{"formula": "ZrTe5 (zirconium pentatelluride)", "sg": "Cmcm, orthorhombic", "case": "-3% biaxial strain in the (001) plane", "observed": "ZrTe5 (Cmcm): optical gap 0.03 eV (single crystal, 3e+16 carriers per cm³, low-carrier sample A, absorption onset well above the 6 meV band gap, optical conductivity)", "xc": "HSE06+D3(BJ)", "theoretical VBM–CBM gap [eV]": 0.00}
{"formula": "NiAgCu5", "sg": "R3m, rhombohedral", "case": "+2% biaxial strain in the (0001) plane, other dimensions held", "xc": "HSE", "theoretical VBM–CBM gap [eV]": 0.00}
{"formula": "C16H6N4O4", "sg": "P21, monoclinic", "case": "at 6 GPa", "xc": "PBE0", "theoretical VBM–CBM gap [eV]": 2.32}
{"formula": "Ag2HfSe3", "sg": "C2/m, monoclinic", "case": "at 1 GPa", "xc": "HSE", "theoretical VBM–CBM gap [eV]": 1.51}